Simulation summary

According to rev-vdW-DF2, H adatom on Rh(111) precovered with 23.5 B atoms per nm² (simulation cell of 1.57 nm² in the surface plane) (remark: this method missed its lab check on clean surfaces; the layer has a lower arrangement that the search missed; the search may have missed a lower arrangement of the layer; the clean surface's cell may differ in width) has a weakening of adsorption relative to the clean surface (positive if weaker) of -0.15 eV.